When BaLaSn (I4/mmm) (compare: mixture) is calculated with BEEF-vdW against the same mixture relaxed again, the formation energy from competing phases (BEEF-vdW) is 29 meV atom⁻¹.
When Bi2GeO5 (Cmc2_1) (compare: mixture) is calculated with BEEF-vdW against the same mixture relaxed again, the formation energy from competing phases (BEEF-vdW) is 11 meV atom⁻¹.
We ran BEEF-vdW against the same mixture relaxed again on NiPd2Te2 (Ibam) (compare: mixture) and found that its formation energy from competing phases (BEEF-vdW) is 1 meV atom⁻¹.
We ran BEEF-vdW against the same mixture relaxed again on ZrTaN3 (Ibca) (compare: mixture) and found that its formation energy from competing phases (BEEF-vdW) is -16 meV atom⁻¹.
When La2GdO3 (P-3m1) (compare: mixture) is calculated with BEEF-vdW against the same mixture relaxed again, the formation energy from competing phases (BEEF-vdW) is 48 meV atom⁻¹.